First-principles data

According to r²SCAN+rVV10//rev-vdW-DF2, the reaction Al(Me-amd)* → Al* + Me-amd* on Ir(111) (Me-amd: N,N'-dimethylacetamidinate) (remark: the same calculation in rev-vdW-DF2 missed its lab check) has an energy barrier for the surface reaction from the adsorbed initial state of 0.79 eV.
According to r²SCAN+rVV10//rev-vdW-DF2, the dissociation step *CHNH2 → *NH2 + *CH on the (111) facet of NiSi terminated by both Ni and Si (remark: the same calculation in rev-vdW-DF2 missed its lab check) has an energy barrier for the surface reaction from the adsorbed initial state of 0.74 eV.